Simulation summary

1. AuLaO2 [No. 166], (11-20) surface, film 7.8 angstroms in thickness: PBEsol+D3 electron affinity 1.43 eV